DFT results

LiAg3 (P63/mmc) was studied in GGA-PBEsol, where its formation energy equals -0.13 eV/atom. Within MACE-MPA-0+D3(BJ) (machine-learned potential), Al3GaO6 (Pm) is found to have a formation energy of -2.89 eV/atom. ScLa2FeO6 (R-3) was studied in LDA (remark: not the ground state; doubtful: it includes the strain energy of another functional's geometry), where its formation energy equals -3.24 eV/atom. Experiment gives PtS2 (P-3m1) a formation enthalpy of -26 kcal/mol (298 K). Within GGA-PBE, trigonal platinum disulfide (PtS₂) (P3̄m1) (remark: doubtful: it includes the strain energy of another functional's geometry) is found to have a formation energy of -0.33 eV/atom. Within rSCAN, GaAlSb2 (R3m) (remark: doubtful: it includes the strain energy of another functional's geometry) is found to have a formation energy of -0.26 eV/atom. Measurements on GeS (Pnma) find a formation enthalpy of -69 kJ/mol (298 K). orthorhombic germanium monosulfide (Pnma) was studied in LDA (remark: doubtful: it includes the strain energy of another functional's geometry), where its formation energy equals -0.37 eV/atom. Within PBE+D3, a two-dimensional structure of monoclinic GaAgBr₄ (C2/m) (1L) (remark: doubtful: it includes the strain energy of another functional's geometry) is found to have a formation energy of -0.72 eV/atom. Within PBE+D4, monoclinic Al₄InP₃As₂ (Cm) (remark: doubtful: it includes the strain energy of another functional's geometry) is found to have a formation energy of -0.47 eV/atom.